CsCr(CO₃)₂ [#148] was studied in r²SCAN+U shifted to the HSE06 gap, where its static refractive index n(0) equals 1.71, its high-frequency relative permittivity equals 2.94, its n at 589 nm equals 1.74, its long-wavelength Δn equals 0.194, its birefringence value (Δn) at λ = 589 nm equals 0.211 and its Abbe coefficient equals 36.
Within r²SCAN+rVV10 shifted to the HSE06 gap, C10H11BrClNO3 [P21] is found to have a static refractive index n(0) of 1.74, a high-frequency relative permittivity of 3.02, a n at 589 nm of 1.77, a long-wavelength Δn of 0.262, a birefringence value (Δn) at λ = 589 nm of 0.291 and an Abbe coefficient of 31.
Within r²SCAN+rVV10 shifted to the HSE06 gap, (H₃O)Sc(H₅O₂)F₅·2H₂O [#7] is found to have a static refractive index n(0) of 1.41, a high-frequency relative permittivity of 2.00, a n at 589 nm of 1.42, a long-wavelength Δn of 0.024, a birefringence value (Δn) at λ = 589 nm of 0.025 and an Abbe coefficient of 93.
Within r²SCAN shifted to the HSE06 gap, Ca2Sb2O6(O2) [P-1] is found to have a static refractive index n(0) of 1.77, a high-frequency relative permittivity of 3.12, a n at 589 nm of 1.79, a long-wavelength Δn of 0.106, a birefringence value (Δn) at λ = 589 nm of 0.112 and an Abbe coefficient of 44.